First-principles data

When solid Zn2(C9H18NO)2(Et)2 (C9H18NO has SMILES CC1(C)CCCC(C)(C)N1[O-]) (molecular crystal, space group C2/c, 2 formula units per primitive cell) is calculated with rev-vdW-DF2, the mean Zn-O bond length is 1.975 Å, the mean Zn-C bond length is 1.949 Å, the shortest intermolecular H-H contact is 2.05 Å, the shortest intermolecular C-H contact is 2.76 Å and the shortest intermolecular C-C contact is 3.77 Å.

We ran rev-vdW-DF2 on solid Zn(C9H16NO2)2 (C9H16NO2 has SMILES COCCCN=C(C)C=C(C)[O-]) (molecular crystal, space group P2/c, 2 formula units per primitive cell) and found that its mean Zn-O bond length is 1.975 Å, its mean Zn-N bond length is 1.996 Å, its shortest intermolecular O-H contact is 2.43 Å, its shortest intermolecular C-H contact is 2.70 Å, its shortest intermolecular H-H contact is 2.30 Å and its shortest intermolecular Zn-C contact is 4.13 Å.

When solid Zn(acac)2(py) (molecular crystal, space group P21/c, 4 formula units per primitive cell) is calculated with rev-vdW-DF2, the mean Zn-O bond length is 2.046 Å, the mean Zn-N bond length is 2.052 Å, the shortest intermolecular O-H contact is 2.26 Å, the shortest intermolecular C-H contact is 2.79 Å, the shortest intermolecular N-H contact is 2.69 Å and the shortest intermolecular Zn-C contact is 3.88 Å.

We ran rev-vdW-DF2 on solid Zn(tmeda)(C8H4F3O2S)2 (C8H4F3O2S has SMILES O=C(C=C([O-])C(F)(F)F)c1cccs1) (molecular crystal, space group P21/c, 4 formula units per primitive cell) and found that its mean Zn-O bond length is 2.098 Å, its mean Zn-N bond length is 2.216 Å, its shortest intermolecular F-H contact is 2.34 Å, its shortest intermolecular C-H contact is 2.75 Å and its shortest intermolecular F-C contact is 3.02 Å.

When solid Zn2(C10H24N3O)2(Et)2 (C10H24N3O has SMILES CN(C)CC([O-])(CN(C)C)CN(C)C) (molecular crystal, space group P-1, 1 formula unit per primitive cell) is calculated with rev-vdW-DF2, the mean Zn-O bond length is 2.046 Å, the mean Zn-C bond length is 1.984 Å, the mean Zn-N bond length is 2.214 Å, the shortest intermolecular N-H contact is 2.65 Å, the shortest intermolecular H-H contact is 2.26 Å and the shortest intermolecular C-H contact is 2.85 Å.